First-principles data

ωB97M-V//ωB97X-D3(BJ) gives the gas-phase dissociative electron attachment e⁻ + W(CO)5(py) → W(CO)4(py)⁻ + CO (py: pyridine) (remark: not checked against measurements) a thermochemical reaction threshold ΔE(0 K) of 0.20 eV.
HSEsol gives Al on Si's site next to Al on Si's site in alpha-quartz SiO2 (P3221) (in its lowest form at each charge) (remark: not checked against measurements) a (+/0) charge transition level above the VBM of 0.20 eV, a pressure coefficient of the energy separation from the VBM up to the (+1/0) level of 39 meV/GPa and a d(EC − ET)/dp, +1/0 level of 65 meV/GPa.
PBEsol on r2SCAN geometries gives B on In's site at the I1 stacking fault on (0001) in hexagonal indium nitride (P6_3mc, No. 186) (charge 0) (remark: not checked against measurements; a lower structure may be missing) a segregation energy at the site closest to the fault plane (negative = bound) of -0.156 eV and a fault segregation energy on the r2SCAN ground-state site near the fault, not the most stable site in this method, negative means binding of -0.008 eV.
DFT-HSE06 predicts that the point defect Sc_Ti in anatase titanium dioxide (net spin 1 μB at charge 0 and 0 μB at charge -1) (remark: the same atoms are lower as another defect; from an extrapolated curve; such barriers missed their lab check, and real ones can be far lower) has a Marcus activation energy for electron capture by the defect in charge state 0 of 0.45 eV.
RPBE ΔSCF on r2SCAN+rVV10 geometries gives a surface Al atom (bonded to 8 Al, and to N of the adsorbate; 0.1 Å above the adsorbate-free surface's top heavy atom; one of 2 alike) beside intact adsorbed N2O on clean (111) surface of aluminum (coverage 0.91 per nm²) (remark: its lab check passed, but had no case like this; at best metastable, as a reacted form is lower) an Al 2p3/2 core-level binding energy relative to EF (calibrated against one experimental peak) of 73.00 eV and an Al 2p3/2 binding energy shift relative to the substrate peak of 0.35 eV.
harmonic transition-state theory on rev-vdW-DF2 gives the surface reaction (CH3)2NNH2* → N(CH3)2* + NH2* on Ir(111) precovered with 1.9 (Cp)/nm² (1.61 nm² cell) (remark: this method missed its lab check on clean surfaces' barriers; the layer has a lower arrangement that the search missed; may be too fast, as any rise to the separated fragments isn't counted) a lg(k_fwd/s⁻¹) at 200 °C of 10.4, a lg(k_fwd/s⁻¹) at 300 °C of 10.7 and a lg(k_fwd/s⁻¹) at 400 °C of 11.0.
r2SCAN+rVV10 gives an O atom (bonded to C and Hf, and to Hf of the surface; one of 2 alike) of intact adsorbed Hf(OtBu)4 on hydroxylated monoclinic HfO2(-111), with 2.3 terminal OH and 2.3 bridging OH per nm² (coverage 0.57 per nm²) a r(O-C) of 1.47 Å, a r(O-Hf) of 2.14 Å, an adsorbate–surface O–Hf bond length of 2.27 Å and a height z (z = 0 at the top heavy atom of the adsorbate-free surface) of 0.6 Å.
DFT-r2SCAN predicts that titanium interstitial in hydrogenated silicon nitride glass (SiN:H), 20 at.% hydrogen (charge +4, Fermi level at mid-gap, mean over cells' lowest sites) (remark: not checked against measurements; the glass is a bond-switching model) has a heat of solution relative to bulk Ti of 5.17 eV and a formation energy with μ_Ti set to the energy of an isolated Ti atom of 0.52 eV.
HISS gives a V_N–S pair near the Si3N4/GaN heterointerface on the polar faces (1.4 Å into the GaN from interface 1, the Ga face, (0001), of GaN against Si3N4) (remark: one site in one model; not checked against measurements) a passivation reaction energy (negative if exothermic) exchanging atoms with orthorhombic S8 (Fermi level at mid-gap of GaN) of -2.24 eV and a passivation reaction energy (negative if exothermic) from H2S, releasing H2 (Fermi level at mid-gap of GaN) of -1.75 eV.
optB88-vdW//rev-vdW-DF2 gives the reaction HCOOH* → HCOO* + H* on Mo(321) precovered with 2.4 (Cp) per nm² (1.67 nm² cell) (remark: the same calculation in rev-vdW-DF2 missed its lab check on clean surfaces' barriers; the layer has a lower arrangement that the search missed; the clean surface's cell may differ in width) an ETS(covered) − ETS(clean), both relative to the gas phase of -0.32 eV.
DFT-PBEsol gives the band of the bend of OH bonded to Ga (the higher in wavenumber of 2 such; one mode per cell) at the reacting site before the step O-H* + MoO2Cl2 → O-MoO2Cl* + HCl on amorphous InGaZnO4 surface with 6.9 OH groups per nm² (1.2 nm² cell) (remark: such values missed their lab check in r2SCAN+rVV10; one small patch, and a learned potential made the glass) a wave number (harmonic) of 1018 1/cm.
HISS + transition-state theory with a kT/h prefactor gives V_O near the a-HfO2/1L-WSe2 interface (1.5 Å into the amorphous HfO2 from interface 2, total charge +1, reaction: H in the O vacancy → the vacancy + H on a nearby anion) (remark: one path at one site in one model; may include a change elsewhere in the stack; not checked against measurements) a log10 of the ZPE-corrected forward rate constant in s⁻¹ at 125 °C of -17.3, a log10 of the ZPE-corrected forward rate constant in s⁻¹ at 400 °C of -4.7, a log10 k_−1 (k_−1 in s⁻¹, reverse step, ZPE-corrected) at 125 °C of 7.1 and a log10 k_−1 (k_−1 in s⁻¹, reverse step, ZPE-corrected) at 400 °C of 9.7.
DFT-PBEsol gives tetragonal (P42/nmc) ZrO2 with Al on 6.25% of the cation sites and H on 3.12% of the anion sites (stress-free, one quasi-random Zr30Al2O62H2 cell) (remark: the same calculation in r2SCAN+rVV10 missed its lab check) an energy difference from the polar Pca2_1 phase, E − E(Pca2_1) of 0.5 meV per formula unit.
RPBE-D3//r2SCAN+rVV10 gives Si(OEt)4 adsorbed on a free monolayer of WS2 (coverage 0.72 per nm², intact) (remark: not checked against measurements) a ΔE_ads (negative means binding) of -0.83 eV.
DD-PBE0 on HSE06 geometries predicts that a Hf_Al-Si_Al pair in theta-alumina (C2/m, No. 12) (charge +1, spin 1/2, on the Al site with 4 O at a mean 1.77 Å and the Al site with 6 O at a mean 1.93 Å, about Cs symmetry, nucleus: Hf with 6 O at 2.03 to 2.25 Å, part of the defect and with the most spin) (remark: this charge is never the stable one) has a Voronoi spin population of the atom of 0.442 electrons.
DFT-r2SCAN predicts that an Al_Ge-P_Ge pair in α-quartz germanium dioxide (charge 0, C1 symmetry, local vibrational mode: the 5th highest of 12, in a phonon gap) (remark: its lab check passed, but had no case like this) has a wave number within the harmonic approximation of 675 1/cm.
LC-ωPBE-D3(BJ)/SMD//B3LYP-D4 predicts that Si(OH)3-SiH2CH3 + HF2⁻ in water, Si-Si bond cleavage (cluster model of C-doped silicon) (3 further explicit waters, etchant at 1 mol/L, associative path) (remark: this method missed its lab check; the change with temperature is unreliable) has a per-bond log10 TST rate (rate in s⁻¹) for 1 M etchant at T = 80 °C of -5.0.
transition-state theory with Eckart tunneling on r2SCAN-D4//ωB97X-D3(BJ) gives the gas-phase reaction SiH3N(CH3)2 + H2O2 → SiH2(N(CH3)2)(OOH) + H2 (remark: the same calculation in ωB97M-V missed its lab check on rates) a log₁₀ of the rate coefficient in cm³ molecule⁻¹ s⁻¹ at 100 °C in the high-pressure limit of -29.3, a log₁₀ of the rate coefficient in cm³ molecule⁻¹ s⁻¹ at 200 °C in the high-pressure limit of -26.2, a log₁₀ of the rate coefficient in cm³ molecule⁻¹ s⁻¹ at 300 °C in the high-pressure limit of -24.2 and a log₁₀ of the rate coefficient in cm³ molecule⁻¹ s⁻¹ at 400 °C in the high-pressure limit of -22.7.
harmonic transition-state theory on rev-vdW-DF2 gives Si3H8(ads) → SiH3SiHSiH3(ads) + H(ads) on C54 TiSi2(111) (Si termination, CH3 precoverage 10.3 nm⁻²) (1.36 nm² cell) (remark: this method missed its lab check on clean surfaces' barriers; the surface itself rearranges; it may split as it lands; the layer has a lower arrangement that the search missed; the layer rearranges into a lower form than its reference; may include a further rebuilding of the surface; the barrier may be too low, as DFT didn't follow the whole path) a lg(k_fwd/s⁻¹) at 200 °C of -5.1, a lg(k_fwd/s⁻¹) at 300 °C of -2.2 and a lg(k_fwd/s⁻¹) at 400 °C of -0.1.
ωB97M-V/SMD//B3LYP-D4 predicts that the intermediate in the aqueous oxidation of the Ge-H bond of GeH(GeH3)(OH)-H (a cluster model of germanium) by H2O2 (3 further explicit waters, etchant at 1 mol/L, multistep oxidation; at this point: adduct) has a Wiberg bond index of the Ge–H bond to the leaving group of 0.92, a charge of the central Ge in Knizia's intrinsic atomic orbital scheme of 0.67 e and a net atomic charge of the leaving H from IAO population analysis of -0.12 e.
ωB97M-V/SMD//B3LYP-D4 predicts that the aqueous cleavage of the Si-C bond of SiF3-CH3 (a cluster model of a low-k organosilicate) by HF (3 further explicit waters, etchant at 1 mol/L, associative path) (remark: this method missed its lab check) has a Gibbs energy ΔG of the post-reactive complex relative to the reactants at infinite separation (25 °C) of -75.7 kJ mol⁻¹.
DFT-r2SCAN predicts that an ordered alloy with Ta on 1 of 8 Ti sites in titanium nitride (Fm-3m, No. 225) (neutral Ti7TaN8 cell of symmetry Fm-3m, in tension along [100], other stresses relaxed) has a volume change at 15% tensile strain of 10.1 % and a volume change at 17.5% tensile strain of 11.7 %.
r2SCAN ΔSCF gives an O atom (neighbours Zn at 2.03 Å (which has 5 O), In at 2.05 Å (4 O), In at 2.11 Å (4 O); 2.75 Å from the defect) at an O vacancy holding two H (charge 0; as two H on metals; the missing O was bonded to 4 In; nearest metals In at 2.1 Å, In at 2.2 Å, In at 2.3 Å, In at 2.4 Å and Ga at 3.2 Å) in a-InGaZnO (In:Ga:Zn = 4:1:1) (remark: not checked against measurements; a learned potential made the glass) an O 1s core-level binding energy shift relative to the O average in the defect-free film of -0.08 eV.
RPBE gives an isolated Au adatom at the A step of stepped Mg(0001) (square microfacet) (remark: the adatom is metastable, as it's lower once it enters or rearranges the surface) an adatom energy at the step bottom relative to the terrace of -0.688 eV.
G0W0@ωB97X-D3(BJ)//ωB97X-D3(BJ) gives gaseous GaCl(NH2)2 (name: diamidochlorogallium) (remark: not checked against measurements) an EB of occupied level 14 (numbered from the HOMO, degenerate levels grouped) of 27.4 eV.
RPBE on r2SCAN geometries predicts that dissolved Ir in hexagonal tungsten carbide (P-6m2, No. 187) (rich limits set by the pure elements or spontaneous vacancies, ignoring other compounds) (remark: the same calculation in r2SCAN missed its lab check) has an equilibrium activation energy Q for diffusion via W vacancies in the W-rich limit, measured from its lowest-energy site of 9.46 eV and a C-rich equilibrium activation enthalpy of diffusion via V_W, with its most stable site as the zero of energy of 9.06 eV.
optB88-vdW//rev-vdW-DF2 gives the reaction Al(N(CH3)2)2(Cp)* → Al(N(CH3)2)2* + (Cp)* on Al/Cu-terminated η2-CuAl(001) (axes b < c < a) (remark: this method puts whole depositions too far uphill; an adsorbate's ring lies on the surface, and has nearly left its metal) a reaction energy with each species adsorbed separately of -0.27 eV.
DFT-HSE06 predicts that Be on Si's site next to N on C's site in 4H-SiC (P63mc) (in its lowest form at each charge) (remark: not checked against measurements) has a ΔE^f (q = 0, hydrostatic, ΔV/V0 = -1.5%) of -81 meV, a ΔE^f (q = 0, hydrostatic, ΔV/V0 = +1.5%) of 72 meV, a ΔE_form (-2% biaxial strain, (001) plane, q = 0) of -292 meV, a ΔE_form (+2% biaxial strain, (001) plane, q = 0) of 171 meV, a strain-induced shift in formation energy for the lowest-energy defect orientation, uniaxial stress along [100], -1% strain, q = 0 of -71 meV and a strain-induced shift in formation energy for the lowest-energy defect orientation, uniaxial stress along [100], +1% strain, q = 0 of 19 meV.
HISS gives a Si_N-H_i pair in beta-silicon nitride (P6_3/m, No. 176) (on the N site with 3 Si neighbours at a mean 1.74 Å, net spin 0 μB at charge 0 and 1 μB at charge -1) (remark: one charge is never the lowest (negative U); one vibration describes it poorly; such barriers missed their lab check, and real ones can be far lower) a classical e⁻ capture barrier (CCD curve crossing, q_initial = 0) of 0.03 eV and a Marcus activation energy for electron capture by the defect in charge state 0 of 0.05 eV.
r2SCAN+rVV10//rev-vdW-DF2 predicts that the sublimation Al2(C8H15N2)2(Et)4(s) → Al2(C8H15N2)2(Et)4(g) (C8H15N2 has SMILES CCC(C)N=C1CCC[N-]1) (molecular crystal, space group P21/c, 2 formula units per primitive cell) (remark: the same calculation in rev-vdW-DF2 missed its lab check on differences between like compounds) has a ΔH_subl at T = 298 K of 164.6 kJ mol⁻¹.
DD-r2SCAN + one-dimensional multiphonon theory with HSE06 coupling gives a Sn_Si-Zn_Si pair in c-silicon (net spin 1 μB at charge -1 and 0 μB at charge -2) (remark: such values missed their lab check badly, and real capture can be far faster) a direct NMP electron capture cross section, 300 K, charge state -1 of 1.3e-17 cm².
LAK on r2SCAN geometries gives a Zn atom (bonded to 4 O at 1.90 to 2.02 Å) in a-InGaZnO (In:Ga:Zn = 1:1:4) (defect-free, quenched sample 5) (remark: such values missed their lab check; a learned potential made the glass) a ⁶⁷Zn quadrupole coupling C_Q (eQV_zz/h) of 17.9 MHz.